Calculated properties

r2SCAN meta-GGA predicts that YPdIn (space group P6̄2m) has an enthalpy of formation of -0.9 eV per atom.
DFT (PBE) gives KAsSe2 (space group Cc) an enthalpy of formation of -0.6 eV per atom.
DFT (PBE) predicts that Sr₂ZnReO₆ (space group I4/m) has an enthalpy of formation of -2.2 eV per atom.
r2SCAN+rVV10 predicts that KGaF₄ (space group I4̄2m) has an enthalpy of formation of -2.9 eV per atom.
r2SCAN meta-GGA predicts that ScMoB₃ (space group I4₁/amd) has an enthalpy of formation of -0.7 eV per atom.
r2SCAN+rVV10 gives CdSnSCl₂ (space group Cmcm) an enthalpy of formation of -1.1 eV per atom.
r2SCAN+U predicts that FeTiOsO₆ (space group P312) has an enthalpy of formation of -2.0 eV per atom.
r2SCAN meta-GGA gives LiBiP₂O₇ (space group C2) an enthalpy of formation of -2.2 eV per atom.
r2SCAN meta-GGA predicts that ThNiP (space group Immm) has an enthalpy of formation of -1.1 eV per atom.
HSEsol gives Na₂PdSb₂ (space group Cmcm) an enthalpy of formation of -0.5 eV per atom.
r2SCAN meta-GGA predicts that Be₉AlC₅ (space group R3̄m) has an enthalpy of formation of -0.3 eV per atom.
r2SCAN+rVV10 predicts that BaSi3P2S4 (space group P1) has an enthalpy of formation of -0.9 eV per atom.
DFT (PBE) gives Zn₃PI₃ (space group C222₁) an enthalpy of formation of -0.5 eV per atom.
r2SCAN meta-GGA predicts that V₃SbH (space group Ama2) has an enthalpy of formation of -0.2 eV per atom.
r2SCAN meta-GGA predicts that LaPd₃Ge₂ (space group P6/mmm) has an enthalpy of formation of -0.7 eV per atom.
r2SCAN meta-GGA gives LiBa₂AlSi₂ (space group Pmm2) an enthalpy of formation of -0.4 eV per atom.